When Mn2Pd2PtAu2 (C2/m) is calculated with r2SCAN, the largest spin moment within a sphere is 4.15 μB.